Task: estimate the r2SCAN+rVV10 result for the band of the antisymmetric C-H stretch of CH2 bonded to two C (mixed with the antisymmetric C-H stretch of CH2 bonded to C and Si; one mode per cell) at the reacting site before the step O-H* + O-Si(nPr)Cl2* → (O)2Si(nPr)Cl* + HCl (earlier: Si(nPr)Cl3 binds at O-H and loses Cl as HCl) on a-SiO₂ with 4.1 surface OH sites per nm² (cell area 1.5 nm²) (remark: not checked against measurements; one small patch, and a learned potential made the glass).
Answer: IR intensity per cell with the field normal to the surface 4.9 km/mol

Q: What does GGA-PBEsol give for the band of the symmetric Si-H stretch of SiH2 bonded to Cl and Ge (one mode per cell) at the reacting site after the step SiH3Cl(g) → SiH2Cl* + H* (at neighbouring atoms of two dimers in one row (bare Si and bare Ge)) on clean 2×1-reconstructed Si(001) surface (cell area 2.4 nm²) (remark: not checked against measurements; the product may have lower forms)?
A: The IR intensity per cell with the field normal to the surface is 13 km/mol.

Task: estimate the GGA-PBEsol result for the band of the scissor of NH2 bonded to Si (one mode per cell) at the reacting site before the step N-H* + N-HfCl3* → (N)2HfCl2* + HCl (earlier: HfCl4 binds at N-H and loses Cl as HCl) on β-phase Si₃N₄ (0001) surface with areal densities of 6.0 NH₂/nm² and 6.0 NH/nm² (cell area 1.5 nm²) (remark: not checked against measurements).
Answer: IR intensity per cell with the field normal to the surface 25 km/mol

Task: estimate the GGA-PBEsol result for the band of the O-H stretch of weakly hydrogen-bonded OH bonded to two Al (the higher in wavenumber of 2 such; one mode per cell) at the reacting site before the step O-SiMe3* + TiCl4 → O-TiCl3* + SiMe3Cl (earlier: SiMe3(NMe2) binds at O-H and loses NMe2 as HNMe2) on hydroxylated α-Al2O3(0001), with 15.3 bridging OH per nm² (1.4 nm² cell) (remark: not checked against measurements; rough, from few k-points).
Answer: integrated IR absorption intensity per cell, summed over both in-plane polarisations 18 km/mol

Q: What does r2SCAN+rVV10 give for the band of the Si-H stretch of SiH2 bonded to two O (the higher in wavenumber of 2 such; one mode per cell) at the reacting site after the step O-H* + O-SiH2(NEt2)* → (O)2SiH2* + HNEt2 (earlier: SiH2(NEt2)2 binds at O-H and loses NEt2 as HNEt2) on a-InGaZnO₄ with 6.9 surface OH sites per nm² (cell area 1.2 nm²) (remark: not checked against measurements; one small patch, and a learned potential made the glass; the product may have lower forms)?
A: The IR intensity per cell with the field normal to the surface is 110 km/mol.

Q: What does r2SCAN+rVV10 give for the band of the bend of OH bonded to two Hf (the 3rd highest in wavenumber of 6 such; one mode per cell) at the reacting site after the step O-H* + TaCl5 → O-TaCl4* + HCl on hydroxylated monoclinic HfO₂(-111) with terminal and bridging OH densities of 2.3 and 2.3 nm⁻² respectively (cell area 1.3 nm²) (remark: not checked against measurements; the product may have lower forms)?
A: The IR intensity per cell with the field normal to the surface is 14 km/mol.

Task: estimate the rev-vdW-DF2 result for the band of the up-and-down vibration of H bonded to three Ru (2 modes per cell) at the reacting site after the step SiH2Cl* → SiH2* + Cl* (earlier: SiH2Cl2 dissociates at its bond to Cl) on Ru(0001) (clean) (cell area 1.0 nm²) (remark: not checked against measurements; two H had left the Si atom beforehand, which the equation doesn't show; the product may have lower forms).
Answer: IR intensity per cell with the field normal to the surface 0.3 km/mol

Task: estimate the rev-vdW-DF2 result for the band of the up-and-down vibration of H bonded to three Mo (mixed with the in-plane vibration of H bonded to three Mo; 2 modes per cell) at the reacting site after the step H2 → H* + H* (H2 dissociates at a bond to H) on Mo(110)-(2×1)-O with O in threefold hollows at half-monolayer coverage (cell area 1.1 nm²) (remark: not checked against measurements; the product may have lower forms).
Answer: IR intensity per cell with the field normal to the surface 1.9 km/mol